First-principles data

formula; space group; functional; result
Ti8Rh3Pd; #123; r2SCAN; "n(Ti 3d) per atom summed over filled states 2.9; Ti 3d-band center vs. EF (occupied states) -1.65 eV; n(Rh 4d) per atom summed over filled states 8.3; Rh 4d-band center vs. EF (occupied states) -3.46 eV; n(Pd 4d) per atom summed over filled states 9.2; Pd 4d-band center vs. EF (occupied states) -4.11 eV"
Sc5Co4In; #123; r2SCAN; "closest Sc–Co contact distance 2.67 Å; closest Sc–In contact distance 3.13 Å"
YRhIn; #189; r2SCAN; "plasma frequency 3.31 eV; root-mean-square Fermi velocity 3.91 ×10⁵ m/s; resistivity–mean free path product (ρλ) 18.9 ×10⁻¹⁶ Ω m²; smallest principal plasma frequency 2.83 eV; maximum plasma frequency 4.11 eV; product of bulk resistivity and mean free path (ρ0λ) along the optimal axis 12.4 ×10⁻¹⁶ Ω m²"
FeVCl6; #15; r2SCAN+U+rVV10; "hole DOS effective mass 17 m_0; effective density of states for holes at T = 300 K 1.8e+21 cm^-3; ΔE to next VB (same spin) 0.03 eV"